crystal; system; functional; remark; result
O vacancy with added Cl near the interface of orthorhombic HfO2(100) on amorphous SiO2; located 0.3 Å inside the orthorhombic HfO2 layer from interface 1; HSE06; "one site in one model; includes a wider rearrangement of the stack; not checked against measurements"; "passivation reaction energy (negative if exothermic) exchanging atoms with Cl2 molecules (Fermi level at mid-gap of orthorhombic HfO2) -0.97 eV; passivation reaction energy (negative if exothermic) from HCl, releasing 1/2 H2 (Fermi level at mid-gap of orthorhombic HfO2) 0.01 eV"
near-interface Si dangling bond (three N neighbours) with an extra Cl, Si3N4 on polar-face Al0.25Ga0.75N; 5.1 Å deep in a-Si3N4 on N-face Al0.25Ga0.75N (000-1), interface 2; r2SCAN; "one site in one model; the site was built around H, so may be tight; a lower structure may be missing; not checked against measurements"; "passivation reaction energy (negative if exothermic) exchanging atoms with Cl2 molecules (Fermi level at mid-gap of Al0.25Ga0.75N) -2.43 eV; passivation reaction energy (negative if exothermic) from HCl, releasing 1/2 H2 (Fermi level at mid-gap of Al0.25Ga0.75N) -1.46 eV"
V_O–Cl complex near the Si(001)/HfSiO4 interface; 0.4 Å into the amorphous HfSiO4 from interface 1, the upper (001) face of silicon against HfSiO4; HSE06; "one site in one model; not checked against measurements"; "passivation reaction energy (negative if exothermic) exchanging atoms with Cl2 molecules (Fermi level at mid-gap of Si) -1.21 eV; passivation reaction energy (negative if exothermic) from HCl, releasing 1/2 H2 (Fermi level at mid-gap of Si) -0.23 eV"
a Si dangling bond (backed by two Si and one Ge) with added Cl near the interface of HfO2/SiO2 on Si0.5Ge0.5(001) strained to Si; 0.6 Å into the Si0.5Ge0.5 from interface 1, the upper (001) face of Si0.5Ge0.5 against SiO2; HSE06; "one site in one model; the site was built around H, so may be tight; a lower structure may be missing; not checked against measurements"; "passivation reaction energy (negative if exothermic) exchanging atoms with Cl2 molecules (Fermi level at mid-gap of Si0.5Ge0.5) -2.66 eV; passivation reaction energy (negative if exothermic) from HCl, releasing 1/2 H2 (Fermi level at mid-gap of Si0.5Ge0.5) -1.68 eV"
N vacancy with added Cl near the SiO2/Si3N4 interface; z = 1.1 Å into amorphous SiO2, with z = 0 at interface 1; HISS; "one site in one model; the defect moves or rebonds away from this site; its rebonding leaves an atom further out short of a bond; not checked against measurements"; "passivation reaction energy (negative if exothermic) exchanging atoms with Cl2 molecules (Fermi level at mid-gap of amorphous Si3N4) 0.44 eV; passivation reaction energy (negative if exothermic) from HCl, releasing 1/2 H2 (Fermi level at mid-gap of amorphous Si3N4) 1.45 eV"
a regular Si-Si bond with added Cl near the interface of Si4O5N2 on Si(001); 1.0 Å into the Si from interface 1; HISS; "one site in one model; not checked against measurements"; "passivation reaction energy (negative if exothermic) exchanging atoms with Cl2 molecules (Fermi level at mid-gap of Si) -0.72 eV; passivation reaction energy (negative if exothermic) from HCl, releasing 1/2 H2 (Fermi level at mid-gap of Si) 0.30 eV"
near-interfacial As DB site (backed by one In and two Ga) with chlorine added to it in the Al2O3/In0.5Ga0.5As(110) heterostructure; interface 1 (upper (110) face of In0.5Ga0.5As under Al2O3), 0.6 Å into In0.5Ga0.5As; HISS; "one site in one model; the defect moves or rebonds away from this site; the site was built around H, so may be tight; a lower structure may be missing; the passivant doesn't stay bonded at the defect; its depth differs with its charge; not checked against measurements"; "passivation reaction energy (negative if exothermic) exchanging atoms with Cl2 molecules (Fermi level at mid-gap of In0.5Ga0.5As) -1.06 eV; passivation reaction energy (negative if exothermic) from HCl, releasing 1/2 H2 (Fermi level at mid-gap of In0.5Ga0.5As) -0.04 eV"